Simulation summary

formula; system; functional; remark; total energy of the corresponding bulk phase relative to the bulk m-phase (P21/c) [meV per cation]
a free-standing (011) film of 8 cation layers cut from polar orthorhombic (Pca21) ZrO2; polar axis c, 1×2 cell, with 3 × (F⁻ added on the positive face and O replaced by F on the negative face) per 76 Å² cell; one-shot HSE06 on r2SCAN+rVV10 orbitals and geometries; not checked against measurements; 62.4
a free-standing (011) film of 8 cation layers cut from polar orthorhombic (Pca21) HfO2; polar axis c, 1×2 cell, with 3 × (OH⁻ added on the positive face and H⁺ added on the negative face) per 74 Å² cell; LDA on r2SCAN+rVV10 geometries; not checked against measurements; 48.6
free-standing Hf0.5Zr0.5O2 slab (parent phase: tetragonal P42/nmc, orientation: (100), cation layers: 8); indexed with a = 3.6 Å, b = 3.6 Å, c = 5.2 Å, alternating Hf/Zr planes, (1×2) surface cell, unpassivated; r2SCAN on r2SCAN+rVV10 geometries; not checked against measurements; 113.7